First-principles data

The (10-11) surface of Pt2B in P63/mmc was studied in DFT (r2SCAN), where its work function φ equals 5.28 eV.

A (001)-oriented surface of C1 Ga2 Ti6 in P4/mmm, tetragonal was studied in the study of adsorption in HSE06 (starting from r2SCAN's structures), where its energy of hydrogen adsorption with the Heyd–Scuseria–Ernzerhof (HSE06) functional equals -1.21 eV.

A (112)-oriented surface of ordered Mg0.5Zn0.5S in P-4m2, tetragonal was studied in the study of adsorption in HSE06+D4 (starting from r2SCAN+rVV10's structures), where its CO adsorption energy (HSE06+D4) equals -0.56 eV.

Within DFT (r2SCAN), O4 S3 Y4 in Amm2, orthorhombic is found to have a volume of 16.9 Å3/atom.

Ca1 Fe4 K1 P4 in P4/mmm, tetragonal was studied in DFT (PBEsol), where its area-averaged γ of the equilibrium crystal shape (ECS) equals 0.934 J m-2, its dominant facet family's share of the equilibrium crystal shape (ECS) area equals 60 %, its equilibrium morphology flatness equals 3.76, its degree of elongation of the equilibrium particle shape equals 1, its Wulff crystal sphericity equals 0.71 and its formation energy of a 5 nm nanoparticle equals -0.615 eV/atom.

Within the study of a defect (r2SCAN+rVV10, against HSE06's band edges), interstitial F in InSiTe3 in P-31m is found to have a defect formation energy E_f (EF at midgap, most favorable chemical potentials) of 1.42 eV and a midgap interstitial formation energy E_form relative to the elemental phase of -2.72 eV.

Al1 P1 Pd5 in P4/mmm, tetragonal was studied in DFT (r2SCAN), where its volumetric mass density equals 9.55 g/cm3, its decomposition energy (negative if stable) equals -31 meV/atom, its cohesion energy equals 4.60 eV/atom and its density of states at the Fermi level equals 0.13 per eV per atom.

A (0001)-oriented surface of Ca1 Cd2 Sb2 in P-3m1, trigonal was studied in r2SCAN+rVV10, where its E_surf equals 0.55 J m-2.

Within r2SCAN+rVV10, Mg4 Pd2 Sr1 in P4_2/mnm, tetragonal is found to have a net magnetization of 0.00 μB/atom.

A neutral vacant nitrogen site in Ba4 N4 Ti1 in P-1, triclinic was studied in DFT (r2SCAN), where its vacancy-induced change in total magnetic moment equals 0.00 μB.

Within DFT (r2SCAN), the (10-12) surface of TiAuAl in P63/mmc is found to have a work function φ of 4.24 eV.

Within DFT (r2SCAN), N1 O1 Ti3 in C2/m, monoclinic is found to have a volume of 11.2 Å3/atom.

Cu2 Fe1 Se4 Si1 in I-42m, tetragonal was studied in DFT (r2SCAN), where its volume equals 21.1 Å3/atom.

Cs1 Cu1 Se3 Zr1 in Cmcm, orthorhombic was studied in r2SCAN+rVV10, where its static εr equals 78.5.

Co on Ga's site in Ag2Ga2Se3S in C2 was studied in r2SCAN, against HSE06's band edges, where its acceptor energy level EA measured from the top of the valence band equals 0.63 eV, its depth of the defect's deepest level from the nearer band edge equals 0.63 eV, its defect luminescence band maximum equals 0.90 eV and its classical energy barrier to non-radiative capture at the defect equals 1.62 eV.

Within DFT (r2SCAN), the (101) surface of KCdCl3 in Pnma is found to have a χ (semilocal DFT) of 3.27 eV and a semilocal IP of 7.58 eV.

A (100)-oriented surface of ordered MgTe0.8S0.2 in I-4m2, tetragonal was studied in RPBE, where its RPBE-calculated hydrogen adsorption energy ΔE_H* equals 1.72 eV.

Within DFT (r2SCAN), the (112) surface of Cd2TeSe in P-4m2 (remark: on (112), C next to Cd, H to Se) is found to have a r2SCAN energy of CH4 fragments coadsorbed on neighboring sites of 1.63 eV.

The (11-20) surface of GaAlSb2 in R3m (slab: large) was studied in the study of adsorption in HSE06+D4 (starting from r2SCAN's structures), where its NH3 adsorption energy (HSE06+D4) equals -1.61 eV.

Ca2 O8 Zr3 in C2/m, monoclinic was studied in DFT (r2SCAN), where its formation energy per atom equals -3.57 eV/atom.

B1 Co14 Pd2 Si16 in P1, triclinic (NM calculation) was studied in DFT (r2SCAN), where its volumetric mass density equals 6.43 g/cm3, its cohesion energy equals 5.07 eV/atom and its density of states at the Fermi level equals 0.187 per eV per atom.

A (100)-oriented surface of Mn1 Ni1 Si2 in P2_1, monoclinic was studied in DFT (r2SCAN), where its hydrogen adsorption energy calculated with the r²SCAN functional equals -0.24 eV, its CH3 adsorption energy (r2SCAN) equals 0.11 eV and its r2SCAN adsorption energy of H relative to that of CH3 equals -0.35 eV.

Within DFT (r2SCAN), Cu2 Se2 Sn1 Te2 Zn1 in C2, monoclinic is found to have a formation energy per atom of -0.36 eV/atom.

Within DFT (r2SCAN), the (011) surface of Ni2ZnP in Pnma (no spin) is found to have a work function φ of 4.24 eV.